Computed values

Calculations on an ordered monolayer of the phosphonic acid C11H26NO3P (R-PO(OH)2 → RPO3H* + ½ H2, R = 11-aminoundecyl) on adsorbate-free Ir(111) surface (areal density 5.24 nm⁻², 1-molecule supercell) with BEEF-vdW on rev-vdW-DF2 geometries (remark: not checked against measurements) yield a work function of the bare surface of 5.72 eV.